First-principles data

crystal  symmetry  theory  result  measured
GeI₂  R3̄m  r2SCAN+rVV10 shifted to the HSE06 gap  n(0) 2.77; high-frequency dielectric constant ε_∞ 7.65; n at 589 nm 3.08; optical anisotropy Δn in the long-wavelength limit 0.136; birefringence at 589 nm 0.221; direct absorption edge (α = 1 μm⁻¹) 2.81 eV  -
CuGaI₃Br  P1  r2SCAN+rVV10 shifted to the HSE06 gap  n(0) 2.13; high-frequency dielectric constant ε_∞ 4.54; n at 589 nm 2.24; optical anisotropy Δn in the long-wavelength limit 0.066; birefringence at 589 nm 0.092; Abbe number 12  -
Li₂La₃AmSb₂O₁₂  P1  r2SCAN shifted to the HSE06 gap  n(0) 1.90; high-frequency dielectric constant ε_∞ 3.63; n at 589 nm 1.93; optical anisotropy Δn in the long-wavelength limit 0.022; birefringence at 589 nm 0.024; Abbe number 54  -
GaSbF₆  C2/m  r2SCAN shifted to the HSE06 gap  n(0) 1.61; high-frequency dielectric constant ε_∞ 2.59; n at 589 nm 1.64; optical anisotropy Δn in the long-wavelength limit 0.003; birefringence at 589 nm 0.003; Abbe number 30  -
ordered Rb₀.₅Na₀.₅TlI₂  P2/m  r2SCAN+rVV10 shifted to the HSE06 gap  n(0) 2.05; high-frequency dielectric constant ε_∞ 4.19; n at 589 nm 2.14; optical anisotropy Δn in the long-wavelength limit 0.015; birefringence at 589 nm 0.018; Abbe number 15  -
Sr₂FeN₂  C2/m  r2SCAN shifted to the HSE06 gap  n(0) 2.61; high-frequency dielectric constant ε_∞ 6.84; n at 589 nm 3.05; optical anisotropy Δn in the long-wavelength limit 0.402; birefringence at 589 nm 0.345; direct absorption edge (α = 1 μm⁻¹) 1.70 eV  -
LaCrPoO₆  P3̄1c  r2SCAN shifted to the HSE06 gap  n(0) 2.35; high-frequency dielectric constant ε_∞ 5.53; n at 589 nm 2.97; optical anisotropy Δn in the long-wavelength limit 0.466; birefringence at 589 nm 1.189; direct absorption edge (α = 1 μm⁻¹) 2.18 eV  -
Hg₃AsI₃  Pm  r2SCAN+rVV10 shifted to the HSE06 gap  n(0) 2.84; high-frequency dielectric constant ε_∞ 8.06; n at 589 nm 3.04; optical anisotropy Δn in the long-wavelength limit 0.299; birefringence at 589 nm 0.155; direct absorption edge (α = 1 μm⁻¹) 1.09 eV  -
FrCo(SO₄)₂  P1̄  r2SCAN+U shifted to the HSE06 gap  n(0) 1.77; high-frequency dielectric constant ε_∞ 3.15; n at 589 nm 1.89; optical anisotropy Δn in the long-wavelength limit 0.193; birefringence at 589 nm 0.319; direct absorption edge (α = 1 μm⁻¹) 2.73 eV  -
rhombohedral Ca₃SiO₅  -  r2SCAN shifted to the HSE06 gap  n(0) 1.72; high-frequency dielectric constant ε_∞ 2.94; n at 589 nm 1.74; optical anisotropy Δn in the long-wavelength limit 0.001; birefringence at 589 nm 0.001; Abbe number 51  refractive index = 1.722 (hexagonal, at 589 nm, in the basal plane), size of the birefringence = 0.006 (hatrurite, at 589 nm, approximate value, natural mineral)
Th₂O(AsO₃)(AsO₄)  Cm  r2SCAN shifted to the HSE06 gap  n(0) 1.91; high-frequency dielectric constant ε_∞ 3.66; n at 589 nm 1.95; optical anisotropy Δn in the long-wavelength limit 0.081; birefringence at 589 nm 0.086; Abbe number 38  -
Na₂CdPuSe₄  P2/m  r2SCAN+rVV10 shifted to the HSE06 gap  n(0) 2.71; high-frequency dielectric constant ε_∞ 7.35; n at 589 nm 2.65; optical anisotropy Δn in the long-wavelength limit 0.365; birefringence at 589 nm 0.245; direct absorption edge (α = 1 μm⁻¹) 1.26 eV  -